Simulation summary

At the ωB97M-V/SMD//B3LYP-D4 with no outer waters level, [Ce(HO$_{2}$)$_{3}$(H$_{2}$O)$_{3}$]⁰(aq) (roughly tricapped trigonal prismatic, doublet, ligand bound by 3 O and 3 OH, protonated at coordinated O ×3; ligand, in any protonation state: peroxide) shows a HOMO energy of -7.788 eV, a LUMO energy (may be a diffuse state) of 0.500 eV, a continuum solvation energy of -236.8 kJ/mol and a dipole moment of 8.19 D.
At the ωB97M-V//ωB97X-D3(BJ) level, the gas-phase dissociation SbMe2(NCO)⁺ → SbMe2 + NCO⁺ (remark: not checked against measurements) shows a dissociation energy at 0 K of 6.60 eV.
According to transition-state theory on HSE06-D3(BJ)//r²SCAN+rVV10 with a ωB97M-V cluster correction, the reaction N-H* + SiH(NMe2)3 → N-SiH(NMe2)2* + HNMe2 (first ligand exchange) on NH$_{2}$/H-terminated Si(100)-(2×1) (one of each per dimer, all NH$_{2}$ on the same side of the dimer row) (calculated in a cell of 1.18 square nanometers) (remark: r2SCAN+rVV10 missed its lab check on barriers) has a log10 of the rate constant of crossing the barrier in s⁻¹ (from the adsorbed state, 100 °C) of -5.3, a log10 of the rate constant of crossing the barrier in s⁻¹ (from the adsorbed state, 200 °C) of -1.7, a log10 of the rate constant of crossing the barrier in s⁻¹ (from the adsorbed state, 300 °C) of 0.6 and a log10 of the rate constant of crossing the barrier in s⁻¹ (from the adsorbed state, 400 °C) of 2.3.
At the r2SCAN level, sub-stoichiometric tetragonal Hf$_{0.5}$Zr$_{0.5}$O$_{2}$ (P42/nmc) with 1.56% uncompensated vacancies on O sites (film constrained in plane to the (111) net of the polar phase, biaxially strained by +2%, own lowest-energy orientation, alloy modeled by one Hf$_{16}$Zr$_{16}$O$_{63}$ SQS) (remark: not checked against measurements; the tetragonal cell is distorted, and is tetragonal only on average) shows a mean optical permittivity of 5.00.
At the r²SCAN+rVV10 level, the reaction O-H* + Ta(NMe2)5 → O-Ta(NMe2)4* + HNMe2 (Ta(NMe2)5 = pentakis(dimethylamido)tantalum) at a full inhibitor layer of bis(dimethylamino)dimethylsilane (bound by SiMe2(NMe2)2 + H* → SiC4H12N* + C2H7N; 0.7 per nm²) on methylated amorphous SiO2 (a model of SiOCH), with 2.8 Si-CH3 and 1.4 OH per nm² (1.45 nm² cell) (remark: not checked against measurements; from a constrained structure, not a true saddle; one patch of a glass that a learned potential made; the slab may have a lower form) shows a transition-state energy (relative to the separated reactants) of 0.34 eV, an activation barrier (from the adsorbed state) of 1.09 eV and a shift of the transition-state energy by the inhibitor (inhibited less uninhibited surface, each at its best site) of 1.22 eV.
At the r2SCAN level, the Si-terminated fluorite NiSi2(111) / 7 atomic planes of N-terminated rock-salt TiN(111) / Si-terminated fluorite NiSi2(111) junction (written from the bottom layer up, lattice-matched with 7:12:7 surface cells, strains up to 1.9%, close-packed rows misoriented by 11° at the lower interface and 11° at the upper, upper lead in the same crystal orientation as the lower) (remark: this method missed its lab check; an idealized interface) shows a work of adhesion (between the TiN and the upper NiSi2) of 2.05 J/m².
According to RPBE, N at the Σ13 (31$\bar{4}$0)[0001] symmetric tilt grain boundary in hcp Ru (A = 0.83 nm² per solute) (remark: the same calculation in r2SCAN missed its lab check) has a segregation energy from an interstitial site in bulk Ru (negative if bound) (most stable site) of -1.39 eV.
According to PBEsol on rescaled r²SCAN geometries, argon trapped by the ruthenium vacancy in RuAl (#221) (8 Al and 6 Ru around Ar, counting the energy to form the vacancy, Ar dissolved from its own gas, removed Ru placed in a pure Ru reservoir) (remark: not checked against measurements) has a solution energy (without zero-point energy) of 7.13 eV and a solution energy (with zero-point energy from r2SCAN) of 7.16 eV.
At the HSE06 on r²SCAN geometries level, an In atom (bonded to 6 O; to 5 O without the defect; 3.92 Å from the defect) at an O vacancy (charge +2; the missing O was bonded to 2 Ga and 1 Zn; nearest metals Ga at 2.1 Å, Zn at 2.2 Å, Ga at 2.6 Å, Zn at 3.0 Å and In at 3.2 Å) in non-crystalline InGaZnO$_{4}$ (remark: such values missed their lab check, which had only other elements; a learned potential made the glass) shows a quadrupole coupling C_Q of ¹¹⁵In of 161 MHz.
At the HSE06 level, tetragonal P42/nmc ZrO$_{2}$ co-doped with Gd on 12.5% of cation sites and F on 6.25% of anion sites (zero external stress, random alloy modelled by one Zr$_{28}$Gd$_{4}$O$_{60}$F$_{4}$ SQS) (remark: not checked against measurements; the tetragonal cell is distorted, and is tetragonal only on average) shows a shortest edge of the pseudocubic cell of 5.138 Å, a middle edge of the pseudocubic cell of 5.138 Å and a longest edge of the pseudocubic cell of 5.242 Å.
At the PBE0-D3(BJ) level, gaseous Ni(PF3)4 shows a Ni-P distance (centre to ligand) of 2.08 Å, an intrinsic atomic orbital charge on the central Ni of 0.18 e and a Bader charge on the central Ni of -0.10 e.
According to PBEsol, Heusler Ni2ZrGa (Fm-3m) (r2SCAN structure) (remark: the lattice has imaginary phonons at 295 K in one or more functionals) has a product ρλ of resistivity and mean free path (constant mean free path) of 9.87 ×10⁻¹⁶ Ω m².